Simulation summary

Compound, Case, Theory, Remark, "Core-level F 1s binding energy (from the vacuum level of the adsorbate-free surface, calibrated to one measured line) [eV]"
"aminated m-HfO2(001) surface with bridging NH2 and bridging OH coverages of 3.8 and 3.8 nm⁻², respectively", "F atom (bonded to 2 Hf of the surface) of reacted NF3 (split into F2N (on N) and F (on Hf)), θ = 0.95 nm⁻²", r2SCAN ΔSCF on r2SCAN+rVV10 geometries, "its lab check passed, but had no case like this; the surface is metastable, as it has a lower form; other products may be lower", 689.27